Computed values

Crystal	Space group	System	lab value	Method	Remark	Electron affinity [eV]
gold(I) bromide (AuBr)	-	point defect I_Br in a sheet, 1 in 18	-	PBEsol+D3(BJ)	doubtful	3.24
BiSbSe₃	-	two-dimensional structure	-	revPBE+D3(BJ)	-	4.96
rh-indium oxide(0001) surface	-	9.8 Å film	In2O3 (Ia-3): electron affinity = 4.5 eV	HSE06@PBE	-	4.68
magnesium germanium phosphide (MgGeP₂)	Pna2₁	(010) face, 16.3 Å film	-	r2SCAN+rVV10	-	4.05
YTeF(100) surface	P4/nmm	8.1 Å film	-	GGA-PBE	-	3.58
silicon (Si)	-	(110) face, 11.5 Å film, hydrogen-capped	-	GGA-PBEsol	-	3.79
rubidium fluorosulfite (RbSO₂F)	P2₁/m	(001) face, 20.4 Å film	-	PBE+D3(BJ)	-	2.21
ordered In₀.₅Ga₀.₅Te	-	two-dimensional structure	-	r²SCAN	doubtful	3.97